* Ba7Pd5 in C2/m: anisotropic Eliashberg theory in PBEsol superconducting transition temperature from anisotropic Eliashberg theory 0.0 K
* tetragonal B1 K1 N2 Na2 in I4/mmm: DFT-r2SCAN formation energy -0.66 eV atom⁻¹